Calculated properties

At the r2SCAN+rVV10 level, Sr2YHfAs4 (P2/m) shows a L* (CIELAB colour) of 65, a color coordinate a* of -3, a yellowness (b*) of 5 and a chroma C* of 6.
At the r²SCAN level, orthorhombic TiNb<sub>2</sub>Ge<sub>6</sub> (C222, orthorhombic) shows an ε″ (interband, 0.5 eV) of 39, an ε″ (interband, 0.75 eV) of 31, an ε″ (interband, 1 eV) of 26, an ε″ (interband, 1.25 eV) of 24, an ε″ (interband, 1.5 eV) of 24 and an ε″ (interband, 2 eV) of 34.
According to r2SCAN+U+rVV10, Tl2VCl3F (Immm) has a hole effective mass along b of 22 m_e and a hole effective mass along the a axis of 34 m_e.
According to r²SCAN, monoclinic Y<sub>2</sub>Mo<sub>2</sub>Ge<sub>2</sub>C (C2/m, monoclinic) has a calculated energy gap of 0.0 eV.
At the r²SCAN level, orthorhombic Nb<sub>2</sub>CoB<sub>2</sub> (Immm, orthorhombic) shows an electronic density of states at the Fermi level N(E<sub>F</sub>) of 0.45 per eV per atom.
According to r2SCAN+rVV10, orthorhombic BaSrRhP (Amm2, orthorhombic) has a Ba 5p electron count per atom (filled states) of 5.9, a centre of gravity of the occupied Ba 5p states with respect to the Fermi energy of -13.97 eV, a Rh 4d electron count per atom (filled states) of 8.8, a centre of gravity of the occupied Rh 4d states with respect to the Fermi energy of -2.13 eV, a P 3p electron count per atom (filled states) of 4.5 and a centre of gravity of the occupied P 3p states with respect to the Fermi energy of -2.98 eV.
According to r2SCAN+U, trigonal Ba<sub>3</sub>BiFe<sub>2</sub>O<sub>9</sub> (P-3m1, trigonal) has a modulus of rigidity of 84.3 GPa, a Young's modulus of 211 GPa, a Poisson ratio (ν) of 0.25, a calculated density of 7.17 g cm⁻³, a bulk modulus of elasticity of 143 GPa and an elastic anisotropy index Aᵁ of 0.22.
At the r²SCAN level, orthorhombic ZrAlGe (Cmcm, orthorhombic) shows an absorption cross section per unit volume of a small sphere in water from 400 to 700 nm of 10 μm²/μm³ and an absorption cross section per unit volume of a small sphere in water from 700 to 1350 nm of 5.4 μm²/μm³.